First-principles data

Calculations on the BaLaPd<sub>2</sub>Sb<sub>2</sub>(11-20) surface (#164) (film thickness 6.8 Å) with r2SCAN meta-GGA yield a surface energy of 0.97 J/m2. Calculations on the F<sub>6</sub>MgRa<sub>2</sub>(100) surface (#139) (film thickness 8.2 Å) with HSE12 yield a calculated band gap of 7.78 eV. With HSE06 hybrid DFT, we obtain for In substituting for Sb in AuSb (Pnma) (1 in 16) (remark: doubtful: it includes the strain energy of another functional's geometry) a substitution energy of -0.45 eV. Calculations on Ba<sub>2</sub>Ca<sub>3</sub>Sr<sub>2</sub> (#166) with HISS yield a density of states within about 0.4 eV of the Fermi level of 1.182 states/eV per atom. With HSE06 hybrid DFT, we obtain for ErZn<sub>2</sub> (#74) a density of states within about 0.2 eV of the Fermi level of 0.456 states/eV per atom, a spin polarisation near the Fermi level of -8.07 % and a largest spin moment on one atom of 3.051 μB. Calculations on the LaOSe<sub>2</sub>Te(101) surface (#129) (film thickness 7.9 Å) with HSE06 hybrid DFT yield an ionization potential of 4.52 eV. With MEAM (force field), we obtain for the gamma′-trinickel aluminide(311) surface (#221) (film thickness 4.2 Å) a surface energy of 2.06 J/m2. With DFT (PBEsol), we obtain for Ru2Ni3Cu2 (R-3m) a lowest optical phonon at the zone centre (negative if imaginary) of 56.31 cm⁻¹. With r2SCAN meta-GGA, we obtain for neutral antisite bismuth on the iodine sublattice in Bi<sub>2</sub>IO<sub>4</sub>Yb (#123) (32 atoms/cell) a mean outward shift of the defect site's first shell of neighbours of 0.008 Å and a largest shift of a host atom of 0.031 Å. Calculations on the As<sub>2</sub>GaY<sub>6</sub>(10-10) surface (#189) (film thickness 6.8 Å) with HSE06 hybrid DFT yield a work function of 2.82 eV. With PET-OMAD-S (machine-learned potential), we obtain for CoGeV (#62) a volume of 12.4 Å³/atom. Calculations on the (010) surface of CoMnS3 (P21/m) (6.5 Å film) with PBEsol+SOC (remark: doubtful) yield a work function of 5.30 eV.